First-principles data

Task: estimate the r²SCAN+rVV10 result for 1T-TiSeS.
Answer: magnetic moment 0.00 μB/atom

Task: estimate the a learned potential, on a structure that the potential relaxed and DFT didn't result for W2Re5AlB2 (P4/mbm).
Answer: MLIP-relaxed volume (no DFT relaxation) 12.91 Å^3/atom, ΔE_f with both energy and relaxation from an ML potential instead of DFT -0.093 eV/atom and energy relative to competing phases from a machine-learning potential, on a geometry optimized with the potential but not with DFT 137 meV per atom

Q: What does r²SCAN+rVV10 give for LiGeI3 (R3c) (remark: without LO-TO splitting)?
A: The ω_max(Γ) is 228 cm-1.

Task: estimate the r2SCAN result for MgPd2Tl (Fm-3m).
Answer: crystal density 10.67 g/cm^3, decomposition energy (negative if stable) 26 meV per atom, E_coh 3.45 eV/atom and electronic DOS g(E_F) 0.36 per eV per atom